Vanadium (V, which isn't a vacancy) on C's site in C (Fd-3m) (net spin 1 μB at charge 0 and 2 μB at charge -1) was studied in HSE06, where its ε(0/1-) − E_v equals 3.00 eV and its E_c − ε(0/1-) equals 2.29 eV.